Compound	Space group	System	Method	LTC in the direction of easiest heat flow at 300 K from the phonon Boltzmann equation at the r2SCAN level [W m⁻¹ K⁻¹]	Isotope-pure κ_ph at T = 300 K, averaged over directions (BTE, r2SCAN) [W m⁻¹ K⁻¹]	Γ_4ph/Γ_total of heat-carrying phonons (r2SCAN, 300 K) [%]	Λ at κ_cum/κ_L = 0.5 (r2SCAN phonon BTE, 300 K) [nm]	Lattice thermal conductivity along the a axis at 300 K from the Boltzmann transport equation with r2SCAN [W m⁻¹ K⁻¹]	Lattice thermal conductivity along the b axis at 300 K (BTE, r2SCAN) [W m⁻¹ K⁻¹]
ZnBeTe₂	I4̄2d	temperature: 300	DFT-r2SCAN	16.26	16.85	9.4	181.7	16.26	16.26